Computed values

low-cristobalite SiO₂ (101) facet terminated by single silanols at 4.9/nm², Si atom (in C6H18ClInSbSi2; bonded to 3 C and Sb; one of 2 alike) of the adsorbed product of the step O-InCl2* + Sb(SiMe3)3 → O-InCl(Sb(SiMe3)2)* + SiMe3Cl (earlier: InCl3 monomer binds at O-H and loses Cl as HCl), 0.61 nm⁻² coverage | HSE06 ΔSCF on r2SCAN+rVV10 geometries (remark: its lab check passed, but had no case like this; the product may have lower forms; less sure, as electrons probably drifted into a level that the hole pulls down) | E_B(Si 2p3/2) (adsorbate-free surface E_vac = 0, calibrated to one experimental line) 105.69 eV | ΔBE(Si 2p3/2) vs. the substrate peak -3.00 eV
bare Si(111), with adatoms and rest atoms (2×2), surface Si atom (bonded to H and 3 Si; 1.1 Å below the adsorbate-free surface's top heavy atom) beside reacted EtSH (split into C2H5S (on Si) and H (on Si)), coverage 0.65 per nm² | r2SCAN ΔSCF on r2SCAN+rVV10 geometries (remark: its lab check passed, but had no case like this; the real surface's full reconstruction is left out; other products may be lower) | E_B(Si 2p3/2) (adsorbate-free surface E_vac = 0, calibrated to one experimental line) 104.30 eV | ΔBE(Si 2p3/2) vs. the substrate peak 0.22 eV | initial-state component of the Si 2p3/2 binding energy shift with respect to the substrate line -0.09 eV | Si 2p3/2 final-state shift vs. the substrate line 0.31 eV